trigonal Zn₂Cd₂S₃Te (P3m1, #156) was studied in Stillinger-Weber (force field), where its C44 equals 26.86 GPa, its Hill-averaged Poisson ratio equals 0.334, its polycrystalline longitudinal elastic wave velocity v_l equals 5.030 km/s, its transverse wave speed c_T in a polycrystalline solid equals 2.513 km/s and its Debye temperature from elastic constants equals 290.8 K.